First-principles data

Q: What does HSE06 on r²SCAN geometries give for an O atom (neighbours Ga at 1.83 Å (which has 4 O), Ga at 1.91 Å (4 O), Zn at 2.00 Å (5 O); 2.59 Å from the defect) at an O vacancy (charge 0; the missing O was bonded to 3 Ga; nearest metals Ga at 1.5 Å, Ga at 1.8 Å, Ga at 2.4 Å, Zn at 3.2 Å and Ga at 3.5 Å) in amorphous Ga-Zn mixed oxide with a molar Ga-to-Zn ratio of 5:1 (remark: such values missed their lab check; a learned potential made the glass)?
A: The ¹⁷O quadrupolar coupling constant C_Q is 6.13 MHz and the electric field gradient asymmetry parameter is 0.64.

Q: What does r²SCAN give for an O atom (bonded to 2 Ga and 1 Zn; 2.73 Å from the defect) at an O vacancy holding one H (charge -1; as H on metal; the missing O was bonded to 2 Ga and 1 Zn; nearest metals Ga at 1.2 Å, Ga at 1.8 Å, Zn at 2.1 Å, Ga at 3.4 Å and Ga at 3.7 Å) in amorphous Ga-Zn oxide (Ga:Zn = 1:1) (remark: such values missed their lab check; a learned potential made the glass; metals trap two of the electrons)?
A: The ¹⁷O quadrupolar coupling constant C_Q is 5.32 MHz and the electric field gradient asymmetry parameter is 0.14.

Task: estimate the r²SCAN result for an O atom (bonded to 1 In and 3 Ga; 3.21 Å from the defect) at an O vacancy holding one H (charge -1; as H on metal; the missing O was bonded to 3 In and 1 Ga; nearest metals Ga at 1.7 Å, In at 2.0 Å, In at 2.4 Å, In at 2.7 Å and In at 2.9 Å) in amorphous In-Ga mixed oxide with a molar In-to-Ga ratio of 1:1 (remark: such values missed their lab check; a learned potential made the glass; the structure isn't a minimum in HSE06; it may ionize in a larger cell; metals trap two of the electrons, and in HSE06 such forms are almost never as stable as charge +1).
Answer: ¹⁷O quadrupolar coupling constant C_Q -2.76 MHz and electric field gradient asymmetry parameter 0.60

Q: What does r²SCAN give for an O atom (bonded to 2 In and 1 Ga at 1.79 to 2.08 Å) in amorphous In-Ga-Zn-O (In:Ga:Zn = 3:1:1) (defect-free, quenched sample 8) (remark: such values missed their lab check; a learned potential made the glass)?
A: The ¹⁷O quadrupolar coupling constant C_Q is 4.92 MHz and the electric field gradient asymmetry parameter is 0.34.

Q: What does LAK on r²SCAN geometries give for an O atom (bonded to 1 In and 2 Ga; 3.79 Å from the defect) at an O vacancy holding one H (charge -1; as H on metal; the missing O was bonded to 1 In and 2 Ga; nearest metals In at 1.8 Å, Ga at 1.8 Å, Ga at 2.4 Å, Zn at 2.8 Å and In at 2.9 Å) in amorphous In-Ga-Zn-O (In:Ga:Zn = 2:3:1) (remark: such values missed their lab check; a learned potential made the glass; metals trap two of the electrons, and in HSE06 such forms are almost never as stable as charge +1)?
A: The ¹⁷O quadrupolar coupling constant C_Q is 5.43 MHz.

Q: What does LAK on r²SCAN geometries give for an O atom (bonded to 3 Ga; 2.73 Å from the defect) at interstitial H (charge -1; as a hydroxyl; nearest metals Ga at 2.5 Å, Ga at 2.6 Å, Ga at 3.1 Å, Ga at 3.1 Å and Ga at 3.2 Å) in amorphous-phase Ga2O3 (remark: such values missed their lab check; a learned potential made the glass; metals trap two of the electrons; includes a lasting rearrangement of the glass; the sign means little, as η is near 1)?
A: The ¹⁷O quadrupolar coupling constant C_Q is 4.51 MHz.

Task: estimate the r²SCAN result for an O atom (bonded to 2 In and 2 Zn; 2.66 Å from the defect) at an O vacancy holding two H (charge 0; as two H on metals; the missing O was bonded to 3 In and 1 Zn; nearest metals In at 2.0 Å, Zn at 2.3 Å, In at 2.5 Å, In at 2.5 Å and Zn at 2.6 Å) in amorphous In-Ga-Zn-O (In:Ga:Zn = 2:1:3) (remark: such values missed their lab check; a learned potential made the glass).
Answer: ¹⁷O quadrupolar coupling constant C_Q 1.30 MHz and electric field gradient asymmetry parameter 0.27

Task: estimate the LAK on r²SCAN geometries result for an O atom (bonded to 2 Ga and 1 Zn; 2.94 Å from the defect) at an O vacancy (charge 0; the missing O was bonded to 2 Ga and 2 Zn; nearest metals Ga at 1.5 Å, Zn at 1.6 Å, Zn at 2.3 Å, Ga at 2.7 Å and Ga at 3.5 Å) in amorphous In-Ga-Zn-O (In:Ga:Zn = 1:3:6) (remark: such values missed their lab check; a learned potential made the glass).
Answer: ¹⁷O quadrupolar coupling constant C_Q 5.42 MHz

Task: estimate the LAK on r²SCAN geometries result for an O atom (bonded to 1 In and 3 Ga; 3.65 Å from the defect) at interstitial H (charge -1; as a hydroxyl; nearest metals Ga at 2.6 Å, In at 2.7 Å, Ga at 2.8 Å, Ga at 2.9 Å and Ga at 3.2 Å) in amorphous In-Ga mixed oxide with a molar In-to-Ga ratio of 1:5 (remark: such values missed their lab check; a learned potential made the glass; metals trap two of the electrons, and in HSE06 such forms are almost never as stable as charge +1; includes a lasting rearrangement of the glass).
Answer: ¹⁷O quadrupolar coupling constant C_Q 0.80 MHz

Task: estimate the HSE06 on r²SCAN geometries result for an O atom (bonded to 2 In and 2 Ga at 1.89 to 2.27 Å) in amorphous In-Ga oxide (In:Ga = 3:1) (defect-free, quenched sample 7) (remark: such values missed their lab check; a learned potential made the glass).
Answer: ¹⁷O quadrupolar coupling constant C_Q -2.36 MHz

Q: What does LAK on r²SCAN geometries give for an O atom (bonded to 2 In and 1 Ga; 3.19 Å from the defect) at interstitial H (charge +1; as a hydroxyl; nearest metals In at 2.8 Å, Zn at 2.8 Å, In at 2.9 Å, Ga at 3.4 Å and In at 3.7 Å) in amorphous In-Ga-Zn-O (In:Ga:Zn = 10:1:1) (remark: such values missed their lab check; a learned potential made the glass; includes a lasting rearrangement of the glass)?
A: The ¹⁷O quadrupolar coupling constant C_Q is 4.35 MHz.

Q: What does r²SCAN give for an O atom (bonded to 3 In and 1 Zn; 3.07 Å from the defect) at an O vacancy holding two H (charge 0; as two H on metals; the missing O was bonded to 3 In; nearest metals In at 1.9 Å, In at 2.1 Å, In at 2.3 Å, In at 3.1 Å and Ga at 3.4 Å) in amorphous In-Ga-Zn-O (In:Ga:Zn = 2:1:1) (remark: such values missed their lab check; a learned potential made the glass)?
A: The ¹⁷O quadrupolar coupling constant C_Q is -1.69 MHz and the electric field gradient asymmetry parameter is 0.76.

Q: What does HSE06 on r²SCAN geometries give for an O atom (bonded to 3 In and 1 Ga; to 3 In without the defect; 3.94 Å from the defect) at an O vacancy (charge +2; the missing O was bonded to 1 In and 2 Ga; nearest metals In at 2.3 Å, Ga at 2.3 Å, Ga at 2.4 Å, In at 2.9 Å and In at 3.4 Å) in amorphous In-Ga-Zn-O (In:Ga:Zn = 3:2:1) (remark: such values missed their lab check; a learned potential made the glass; includes a lasting rearrangement of the glass)?
A: The ¹⁷O quadrupolar coupling constant C_Q is -2.07 MHz.

Q: What does r²SCAN give for an O atom (bonded to 1 In and 3 Zn; to 1 In and 4 Zn without the defect; 2.74 Å from the defect) at an O vacancy with one H 2.8 Å away (charge -1; as H on metal; the missing O was bonded to 2 In, 1 Ga and 1 Zn; the metals nearest to the vacant site are In at 1.5 Å, In at 2.1 Å, Zn at 2.2 Å, Ga at 2.2 Å and Ga at 3.4 Å) in amorphous In-Ga-Zn-O (In:Ga:Zn = 3:1:2) (remark: such values missed their lab check; a learned potential made the glass; metals trap two of the electrons, and in HSE06 such forms are almost never as stable as charge +1)?
A: The ¹⁷O quadrupolar coupling constant C_Q is -2.03 MHz and the electric field gradient asymmetry parameter is 0.77.

Q: What does LAK on r²SCAN geometries give for an O atom (bonded to 1 Ga and 3 Zn; 3.09 Å from the defect) at an O vacancy holding one H (charge +1; as H on metal; the missing O was bonded to 4 Zn; nearest metals Zn at 1.7 Å, Zn at 1.9 Å, Zn at 2.1 Å, Zn at 2.4 Å and Zn at 3.4 Å) in amorphous Ga-Zn mixed oxide with a molar Ga-to-Zn ratio of 1:2 (remark: such values missed their lab check; a learned potential made the glass)?
A: The ¹⁷O quadrupolar coupling constant C_Q is 2.08 MHz.

Q: What does r²SCAN give for an O atom (bonded to 2 In and 2 Ga; 2.85 Å from the defect) at interstitial H (charge -1; as H on metal; nearest metals Ga at 1.7 Å, Ga at 1.9 Å, In at 3.3 Å, Ga at 3.4 Å and Ga at 3.4 Å) in amorphous In-Ga mixed oxide with a molar In-to-Ga ratio of 1:2 (remark: such values missed their lab check; a learned potential made the glass; usually not the lowest form at this charge)?
A: The ¹⁷O quadrupolar coupling constant C_Q is -3.12 MHz and the electric field gradient asymmetry parameter is 0.46.

Task: estimate the r²SCAN result for an O atom (bonded to 2 In, 1 Ga and 1 Zn at 1.97 to 2.20 Å) in amorphous In-Ga-Zn-O (In:Ga:Zn = 4:1:1) (defect-free, quenched sample 5) (remark: such values missed their lab check; a learned potential made the glass).
Answer: ¹⁷O quadrupolar coupling constant C_Q 2.69 MHz and electric field gradient asymmetry parameter 0.30

Q: What does r²SCAN give for an O atom (bonded to 2 In and 3 Zn; 3.89 Å from the defect) at interstitial H (charge -1; as a hydroxyl; nearest metals Zn at 2.7 Å, In at 2.7 Å, Zn at 2.8 Å, Zn at 3.1 Å and Zn at 3.1 Å) in amorphous In-Zn mixed oxide with a molar In-to-Zn ratio of 1:2 (remark: such values missed their lab check; a learned potential made the glass; it may ionize in a larger cell; metals trap two of the electrons, and in HSE06 such forms are almost never as stable as charge +1; includes a lasting rearrangement of the glass)?
A: The ¹⁷O quadrupolar coupling constant C_Q is -2.25 MHz and the electric field gradient asymmetry parameter is 0.88.

Q: What does LAK on r²SCAN geometries give for an O atom (bonded to 3 Ga; 3.68 Å from the defect) at interstitial H (charge -1; as a hydroxyl; nearest metals Ga at 2.4 Å, Zn at 2.4 Å, Zn at 2.5 Å, Ga at 3.0 Å and Ga at 3.4 Å) in amorphous Ga-Zn mixed oxide with a molar Ga-to-Zn ratio of 2:1 (remark: such values missed their lab check; a learned potential made the glass; metals trap two of the electrons; includes a lasting rearrangement of the glass)?
A: The ¹⁷O quadrupolar coupling constant C_Q is -4.02 MHz.

Task: estimate the r²SCAN result for an O atom (bonded to 2 Ga and 1 Zn; 3.45 Å from the defect) at an O vacancy holding two H (charge 0; as two H on metals; the missing O was bonded to 2 Ga and 1 Zn; nearest metals Ga at 1.7 Å, Zn at 2.6 Å, Ga at 2.6 Å, Ga at 3.1 Å and Ga at 3.1 Å) in amorphous In-Ga-Zn-O (In:Ga:Zn = 1:2:1) (remark: such values missed their lab check; a learned potential made the glass; includes a lasting rearrangement of the glass).
Answer: ¹⁷O quadrupolar coupling constant C_Q 5.62 MHz and electric field gradient asymmetry parameter 0.56

Q: What does r²SCAN give for an O atom (bonded to 2 Ga and 1 Zn; 2.50 Å from the defect) at an O vacancy with one H 3.1 Å away (charge -1; as H on metal; the missing O was bonded to 1 In, 2 Ga and 1 Zn; the metals nearest to the vacant site are Zn at 1.6 Å, In at 2.0 Å, Ga at 2.3 Å, In at 3.2 Å and Ga at 3.4 Å) in amorphous InGaZnO4 with a low mass density of 5.24 g cm⁻³ (remark: such values missed their lab check; a learned potential made the glass; it may ionize in a larger cell; metals trap two of the electrons, and in HSE06 such forms are almost never as stable as charge +1)?
A: The ¹⁷O quadrupolar coupling constant C_Q is 5.97 MHz and the electric field gradient asymmetry parameter is 0.69.

Q: What does LAK on r²SCAN geometries give for an O atom (bonded to 4 In; 3.23 Å from the defect) at an O vacancy (charge 0; the missing O was bonded to 3 In; nearest metals In at 1.8 Å, In at 1.9 Å, In at 2.4 Å, Zn at 3.0 Å and In at 3.8 Å) in amorphous In-Zn mixed oxide with a molar In-to-Zn ratio of 5:1 (remark: such values missed their lab check; a learned potential made the glass)?
A: The ¹⁷O quadrupolar coupling constant C_Q is 1.41 MHz.

Task: estimate the HSE06 on r²SCAN geometries result for an O atom (bonded to 2 In and 1 Ga; 3.73 Å from the defect) at interstitial H (charge -1; as a hydroxyl; nearest metals In at 2.6 Å, In at 2.8 Å, In at 2.8 Å, In at 2.8 Å and Ga at 2.8 Å) in amorphous In-Ga mixed oxide with a molar In-to-Ga ratio of 2:1 (remark: such values missed their lab check; a learned potential made the glass; metals trap two of the electrons, and in HSE06 such forms are almost never as stable as charge +1; includes a lasting rearrangement of the glass).
Answer: ¹⁷O quadrupolar coupling constant C_Q 5.85 MHz

Task: estimate the LAK on r²SCAN geometries result for an O atom (bonded to 2 In and 2 Zn; 2.93 Å from the defect) at an O vacancy holding two H (charge +2; as one H on metal and a hydroxyl; the missing O was bonded to 4 In; nearest metals In at 2.1 Å, In at 2.3 Å, In at 2.3 Å, In at 2.7 Å and Zn at 3.7 Å) in amorphous In-Zn mixed oxide with a molar In-to-Zn ratio of 2:1 (remark: such values missed their lab check; a learned potential made the glass).
Answer: ¹⁷O quadrupolar coupling constant C_Q 3.87 MHz